Simulation summary

With rev-vdW-DF2, we obtain for the reaction SiH2OH* → SiH2* + OH* on Mo(110) (remark: not checked against measurements) a reaction energy with each species adsorbed separately of -0.35 eV.